{"compound": "K3GdSi2O7", "space_group": "P63/mcm", "method": "HSE06", "clamped-ion dielectric permittivity ε(∞)": 2.58, "optical index n": 1.60, "birefringence Δn": 0.002, "sub-gap reflectivity R": 0.054, "electronic contribution to the polarizability [Å³ per formula unit]": 16.9}
{"compound": "K3(HF)2(HSO4)(SO4)", "space_group": "C2", "method": "HSE06", "clamped-ion dielectric permittivity ε(∞)": 2.08, "optical index n": 1.44, "birefringence Δn": 0.010, "sub-gap reflectivity R": 0.033, "electronic contribution to the polarizability [Å³ per formula unit]": 15.4}
{"compound": "WZrBaO6", "space_group": "P-31c, trigonal", "method": "HSE06", "clamped-ion dielectric permittivity ε(∞)": 3.62, "optical index n": 1.90, "birefringence Δn": 0.226, "sub-gap reflectivity R": 0.097, "electronic contribution to the polarizability [Å³ per formula unit]": 15.9}
{"compound": "IrY3O7", "space_group": "Cmcm, orthorhombic", "method": "r2SCAN and HSE06", "clamped-ion dielectric permittivity ε(∞)": 5.03, "optical index n": 2.24, "birefringence Δn": 0.041, "sub-gap reflectivity R": 0.147, "electronic contribution to the polarizability [Å³ per formula unit]": 19.5, "highest longitudinal-optic (LO) polar mode frequency [cm⁻¹]": 730}
{"compound": "Mn3O4", "space_group": "I41/amd", "method": "r2SCAN+U and HSE06", "clamped-ion dielectric permittivity ε(∞)": 4.70, "ionic permittivity": 6.19, "optical index n": 2.17, "birefringence Δn": 0.290, "sub-gap reflectivity R": 0.136, "electronic contribution to the polarizability [Å³ per formula unit]": 10.4, "experiment": "refractive index 2.46, size of the birefringence 0.31 (hausmannite, at 589 nm)"}
{"compound": "CaAl2Si2-type Mg2BaAs2", "method": "r2SCAN and r2SCAN+rVV10", "clamped-ion dielectric permittivity ε(∞)": 7.84, "ionic permittivity": 6.32, "optical index n": 2.80, "birefringence Δn": 0.044, "sub-gap reflectivity R": 0.224, "electronic contribution to the polarizability [Å³ per formula unit]": 22.2}
{"compound": "FeBa2SbS5", "space_group": "Pnma, orthorhombic", "method": "r2SCAN+rVV10 and PBEsol+U", "clamped-ion dielectric permittivity ε(∞)": 7.33, "ionic permittivity": 6.13, "optical index n": 2.71, "birefringence Δn": 0.029, "sub-gap reflectivity R": 0.212, "electronic contribution to the polarizability [Å³ per formula unit]": 38.6}
{"compound": "SnPdS3", "space_group": "C2/m, monoclinic", "method": "HSE06", "clamped-ion dielectric permittivity ε(∞)": 6.74, "optical index n": 2.60, "birefringence Δn": 0.678, "sub-gap reflectivity R": 0.197, "electronic contribution to the polarizability [Å³ per formula unit]": 18.3}